Computed values

With r2SCAN, we obtain for NaRhF4 (P2_1/c) an electron effective mass me* along the c direction of 1.1 mₑ and an effective mass of electrons along the crystallographic b axis of 16 mₑ.

Calculations on magnesium gallium oxide (MgGa2O4) (Cm) with r2SCAN yield an electron effective mass at 9° from the a axis of 0.29 mₑ, an effective mass of electrons along the crystallographic b axis of 0.30 mₑ and a conduction-band effective mass at 9° from the normal to the (001) plane of 0.32 mₑ.